Calculated properties

non-crystalline SiO$_2$ bearing 4.1 surface OH groups per nm², reaction O-H* + O-Ta(OEt)4* → (O)2Ta(OEt)3* + EtOH (later ligand exchange; following O-H* + Ta(OEt)5 → O-Ta(OEt)4* + EtOH; the grafted Ta is bonded to one O and one OH of the surface), 1.45 nm² cell; transition-state theory on r2SCAN+rVV10 (remark: this method missed its lab check on barriers; one patch of a glass that a learned potential made; the products lie above the transition state); log₁₀(k/s⁻¹) for barrier crossing at 100 °C: 10.0; log₁₀(k/s⁻¹) for barrier crossing at 200 °C: 10.7; log₁₀(k/s⁻¹) for barrier crossing at 300 °C: 11.1; log₁₀(k/s⁻¹) for barrier crossing at 400 °C: 11.4
bare monoclinic HfO2(-111), reaction MeOH → OMe* + H* (dissociative adsorption), 1.31 nm² cell; transition-state theory on HSE06-D3(BJ)//r2SCAN+rVV10 (remark: r2SCAN+rVV10 missed its lab check on barriers); lg(k/s⁻¹) for passage over the barrier from the adsorbed state at 100 °C: 9.8; lg(k/s⁻¹) for passage over the barrier from the adsorbed state at 200 °C: 10.3; lg(k/s⁻¹) for passage over the barrier from the adsorbed state at 300 °C: 10.7; lg(k/s⁻¹) for passage over the barrier from the adsorbed state at 400 °C: 11.0
(2×1)-O/Mo(110) with 1/2 ML of O at 3-fold sites, reaction SiH3(NiPr2) → SiH3* + NiPr2* (dissociative adsorption), 1.12 nm² cell; transition-state theory on r2SCAN+rVV10 (remark: this method missed its lab check on barriers; a barrierless path may exist; a lower path may exist); common logarithm of the rate constant in s⁻¹ for the adsorbed reactant to cross the barrier at 100 °C: -3.1; common logarithm of the rate constant in s⁻¹ for the adsorbed reactant to cross the barrier at 200 °C: 0.3; common logarithm of the rate constant in s⁻¹ for the adsorbed reactant to cross the barrier at 300 °C: 2.4; common logarithm of the rate constant in s⁻¹ for the adsorbed reactant to cross the barrier at 400 °C: 3.9
amorphous Si2N2O with 1.7 NH2, 3.4 OH and 3.4 NH per nm², etch step (*NH)2(*O)Si(OH) + HF(g) + HF(g) → (*NH)2SiF(OH) + *OH + HF(g) (HF breaking the Si-O back bond, with a second HF as the proton's relay), at the Si that starts bonded to O at 1.62, O at 1.66, N at 1.70 and N at 1.73 Å, whose 1.66 Å bond breaks, 1.18 nm² cell; transition-state theory on RPBE//r2SCAN+rVV10 (remark: r2SCAN+rVV10 missed its lab check on barriers; a higher saddle may lie on the way; a lower path may exist; its edge-sharing tetrahedra may be unusually reactive; one patch of a glass that a learned potential made; one site of one small amorphous model; the surface is metastable, as it has a lower form); log10 of the rate constant in s⁻¹ for passage from the adsorbed state through the TS at 25 °C: -38.8; log10 of the rate constant in s⁻¹ for passage from the adsorbed state through the TS at 250 °C: -16.7; log10 of the rate constant in s⁻¹ for passage from the adsorbed state through the TS at 600 °C: -5.0
β-Si$_3$N$_4$(0001) with a mixed termination of 6.0 NH$_2$ nm⁻² and 6.0 NH nm⁻², etch step (*N)2(*NH)Sn(NH2) + HCl(g) → (*N)2(*NH)SnCl + NH3(g) (HCl replacing NH2; Sn in place of the reacting Si atom), 1.50 nm² cell; transition-state theory on rev-vdW-DF2//r2SCAN+rVV10 (remark: r2SCAN+rVV10 missed its lab check on barriers; a higher saddle may lie on the way; the saddle covers only a later part of the step); lg(k/s⁻¹) for surmounting the energy barrier from the path's initial geometry at 25 °C: 10.7; lg(k/s⁻¹) for surmounting the energy barrier from the path's initial geometry at 250 °C: 11.8
Cu(100) clean surface, reaction SiH2Cl2 → SiH2Cl* + Cl* (dissociative adsorption), 1.01 nm² cell; transition-state theory on r2SCAN+rVV10 (remark: this method missed its lab check on barriers); common logarithm of the rate constant in s⁻¹ for the adsorbed reactant to cross the barrier at 100 °C: 10.0; common logarithm of the rate constant in s⁻¹ for the adsorbed reactant to cross the barrier at 200 °C: 10.6; common logarithm of the rate constant in s⁻¹ for the adsorbed reactant to cross the barrier at 300 °C: 11.0; common logarithm of the rate constant in s⁻¹ for the adsorbed reactant to cross the barrier at 400 °C: 11.2
chlorinated α-Al$_2$O$_3$(0001) bearing 5.1 nm⁻² terminal Cl and 5.1 nm⁻² bridging OH, reaction O-H* + SiCl4 → O-SiCl3* + HCl (first ligand exchange), 1.37 nm² cell; transition-state theory on HSE06-D3(BJ)//r2SCAN+rVV10 (remark: r2SCAN+rVV10 missed its lab check on barriers); lg(k/s⁻¹) for passage over the barrier from the adsorbed state at 300 °C: -15.3; lg(k/s⁻¹) for passage over the barrier from the adsorbed state at 400 °C: -11.4
otherwise H-covered Si(110), reaction Ga(CH3)2* + H* → GaCH3* + CH4(g) (elimination from an adsorbed fragment; the group's CH3 leaves with the other site's H) at two bonded surface atoms (Ge-Ga(CH3)2 and Ge-H), 1.25 nm² cell; transition-state theory on r2SCAN+rVV10 (remark: not checked against measurements); log₁₀(k/s⁻¹) for barrier crossing at 400 °C: -0.1; log₁₀(k/s⁻¹) for barrier crossing at 600 °C: 2.9; log₁₀(k/s⁻¹) for barrier crossing at 800 °C: 4.8; log₁₀(k/s⁻¹) for barrier crossing at 1000 °C: 6.1
bare Si(001)-2×1 surface, reaction SiH2Cl2(g) → SiHCl2* + H* (dissociative adsorption) at the two atoms of one dimer (bare Si and bare Si), 2.36 nm² cell; transition-state theory on rev-vdW-DF2//r2SCAN+rVV10 (remark: r2SCAN+rVV10 missed its lab check on barriers); common logarithm of the rate constant in s⁻¹ for the adsorbed reactant to cross the barrier at 400 °C: 9.4; common logarithm of the rate constant in s⁻¹ for the adsorbed reactant to cross the barrier at 600 °C: 10.0
InAs(110) surface without adsorbates, reaction ZnEt2 → ZnEt* + Et* (dissociative adsorption), 1.57 nm² cell; transition-state theory on HSE06-D3(BJ)//r2SCAN+rVV10 (remark: r2SCAN+rVV10 missed its lab check on barriers); common logarithm of the rate constant in s⁻¹ for the adsorbed reactant to cross the barrier at 100 °C: 8.1; common logarithm of the rate constant in s⁻¹ for the adsorbed reactant to cross the barrier at 200 °C: 9.0; common logarithm of the rate constant in s⁻¹ for the adsorbed reactant to cross the barrier at 300 °C: 9.6; common logarithm of the rate constant in s⁻¹ for the adsorbed reactant to cross the barrier at 400 °C: 10.0
bare Ge(100) with asymmetric dimers in a p(2×2) arrangement, reaction AlCl3 → AlCl2* + Cl* (dissociative adsorption), 1.28 nm² cell; transition-state theory on RPBE//r2SCAN+rVV10 (remark: r2SCAN+rVV10 missed its lab check on barriers; the saddle may be that of another motion); common logarithm of the rate constant in s⁻¹ for the adsorbed reactant to cross the barrier at 100 °C: 7.1; common logarithm of the rate constant in s⁻¹ for the adsorbed reactant to cross the barrier at 200 °C: 8.3; common logarithm of the rate constant in s⁻¹ for the adsorbed reactant to cross the barrier at 300 °C: 9.1; common logarithm of the rate constant in s⁻¹ for the adsorbed reactant to cross the barrier at 400 °C: 9.7
otherwise H-covered InN(0001), reaction OH* + H* → H2O(g) (recombinative desorption) at two neighbouring top atoms (In-OH and In-H), H on three top atoms in four, 1.30 nm² cell; transition-state theory on HSE06-D3(BJ)//r2SCAN+rVV10 (remark: r2SCAN+rVV10 missed its lab check on barriers; the products lie above the transition state; the surface rearranged as it relaxed); log10 of the rate constant in s⁻¹ at 400 °C: 4.3; log10 of the rate constant in s⁻¹ at 550 °C: 6.0; log10 of the rate constant in s⁻¹ at 700 °C: 7.2
anatase TiO$_2$(001) ALD starting surface with 4.7 terminal hydroxyls (OH) per nm², reaction (O)2Ti(NMe2)2* + H2O → (O)2Ti(NMe2)(OH)* + HNMe2 (co-reactant's ligand exchange; following O-H* + Ti(NMe2)4 → O-Ti(NMe2)3* + HNMe2 and then O-H* + O-Ti(NMe2)3* → (O)2Ti(NMe2)2* + HNMe2; the grafted Ti is bonded to two O of the surface), 1.28 nm² cell; transition-state theory on RPBE//r2SCAN+rVV10 (remark: r2SCAN+rVV10 missed its lab check on barriers; other bonds change too; the starting fragment isn't quite the equation's); common logarithm of the rate constant in s⁻¹ for the adsorbed reactant to cross the barrier at 100 °C: 1.3; common logarithm of the rate constant in s⁻¹ for the adsorbed reactant to cross the barrier at 200 °C: 3.6; common logarithm of the rate constant in s⁻¹ for the adsorbed reactant to cross the barrier at 300 °C: 5.1; common logarithm of the rate constant in s⁻¹ for the adsorbed reactant to cross the barrier at 400 °C: 6.1
hydroxylated bixbyite Y2O3(111), with 3.1 bridging OH per nm², etch step *Y + *OH + HF(g) + H2O(g) → *Y-F + H2O(g) + H2O(g) (HF turning OH into H2O, with H2O as the proton's relay), 1.94 nm² cell; transition-state theory on RPBE//r2SCAN+rVV10 (remark: not checked against measurements; a lower path may exist); lg(k/s⁻¹) at 25 °C, reactant already adsorbed: 3.3; lg(k/s⁻¹) at 250 °C, reactant already adsorbed: 7.3; lg(k/s⁻¹) at 600 °C, reactant already adsorbed: 9.4
hydroxylated monoclinic-phase ZrO$_2$($\bar{1}$11) slab with 2.3 on-top OH, 2.3 bridging OH and 2.3 H$_2$O per nm², reaction O-H* + InMe3 → O-InMe2* + CH4 (first ligand exchange), 1.33 nm² cell; transition-state theory on HSE06-D3(BJ)//r2SCAN+rVV10 (remark: r2SCAN+rVV10 missed its lab check on barriers; other bonds change too); common logarithm of the rate constant in s⁻¹ for the adsorbed reactant to cross the barrier at 100 °C: 5.0; common logarithm of the rate constant in s⁻¹ for the adsorbed reactant to cross the barrier at 200 °C: 6.7; common logarithm of the rate constant in s⁻¹ for the adsorbed reactant to cross the barrier at 300 °C: 7.8; common logarithm of the rate constant in s⁻¹ for the adsorbed reactant to cross the barrier at 400 °C: 8.6
bare InP(110), etch step SF4(g) → 2 F (each on 1 In) + SF2 (on 1 P) (SF4 breaking its S-F bond), 1.47 nm² cell; transition-state theory on rev-vdW-DF2//r2SCAN+rVV10 (remark: not checked against measurements; the saddle may be that of another motion); lg k from the beginning of the path, k in s⁻¹, at 25 °C: 11.1; lg k from the beginning of the path, k in s⁻¹, at 250 °C: 11.6; lg k from the beginning of the path, k in s⁻¹, at 600 °C: 11.9